Calculated properties

Nb3V8Ru [R3m] was studied in PET-MAD-S 1.6 (machine-learned potential), where its elastic constant C44 equals 53.84 GPa and its Poisson's ratio (Hill average) equals 0.351.

Within r²SCAN, chalcopyrite BeSiAs2 [I-42d] is found to have an elastic constant C44 of 77.86 GPa, a Poisson's ratio (Hill average) of 0.196, a longitudinal speed of sound in a polycrystal of 6.423 km/s, a transverse speed of sound in a polycrystal of 3.950 km/s and an elastic Debye temperature of 486.9 K.

Ga4In2P5As [P3m1] was studied in SevenNet-0 (machine-learned potential), where its elastic constant C44 equals 24.63 GPa, its Poisson's ratio (Hill average) equals 0.317 and its Vickers hardness (empirical estimate) equals 4.090 GPa.

Cs2AlF5 (dicesium pentafluoroaluminate) [P4/mmm] was studied in GGA-PBEsol, where its elastic constant C44 equals 15.97 GPa, its Poisson's ratio (Hill average) equals 0.262, its longitudinal speed of sound in a polycrystal equals 3.502 km/s, its transverse speed of sound in a polycrystal equals 1.989 km/s, its elastic Debye temperature equals 240.9 K and its hole mass (harmonic mean over directions) equals 3.849 m_e.

NiAgCu2In2 intermetallic [P3m1] was studied in PET-OMat-S (machine-learned potential), where its elastic constant C44 equals 24.47 GPa, its Poisson's ratio (Hill average) equals 0.370, its longitudinal speed of sound in a polycrystal equals 3.892 km/s, its transverse speed of sound in a polycrystal equals 1.769 km/s and its elastic Debye temperature equals 236.7 K.

Within PET-OMAD-S (machine-learned potential), the lanthanum copper rhodium germanide LaCuRhGe2 [I-4m2] is found to have an elastic constant C44 of 52.43 GPa, a Poisson's ratio (Hill average) of 0.330, a longitudinal speed of sound in a polycrystal of 4.426 km/s, a transverse speed of sound in a polycrystal of 2.228 km/s and an elastic Debye temperature of 283.8 K.

Mo3RuCo2Si3 [P3m1] was studied in MACE-MPA-0 (machine-learned potential), where its elastic constant C44 equals 37.00 GPa, its Poisson's ratio (Hill average) equals 0.368, its longitudinal speed of sound in a polycrystal equals 5.716 km/s, its transverse speed of sound in a polycrystal equals 2.609 km/s and its elastic Debye temperature equals 353.8 K.

CoNi3Cu2Al6 [P4mm] was studied in PET-OMat-S (machine-learned potential), where its elastic constant C44 equals 100.6 GPa and its Poisson's ratio (Hill average) equals 0.337.

Within SevenNet-l3i5 (machine-learned potential), delafossite AgInO2 [R-3m] is found to have an elastic constant C44 of 11.31 GPa and a Poisson's ratio (Hill average) of 0.382.

Within MACE-MPA-0 (machine-learned potential), Ba2PtPdGa6 intermetallic [R-3m] is found to have an elastic constant C44 of 26.22 GPa, a Poisson's ratio (Hill average) of 0.399, a longitudinal speed of sound in a polycrystal of 3.370 km/s, a transverse speed of sound in a polycrystal of 1.381 km/s and an elastic Debye temperature of 162.9 K.

Within r²SCAN, Na3YCl6 (sodium yttrium chloride) [R-3] is found to have an elastic constant C44 of 13.63 GPa, a Poisson's ratio (Hill average) of 0.303, a longitudinal speed of sound in a polycrystal of 4.017 km/s, a transverse speed of sound in a polycrystal of 2.135 km/s and an elastic Debye temperature of 238.6 K.

the gold bismuth antimonide AuBi2Sb [R-3m] was studied in SevenNet-l3i5 (machine-learned potential), where its elastic constant C44 equals 27.40 GPa, its Poisson's ratio (Hill average) equals 0.380, its longitudinal speed of sound in a polycrystal equals 2.730 km/s, its transverse speed of sound in a polycrystal equals 1.201 km/s and its elastic Debye temperature equals 131.1 K.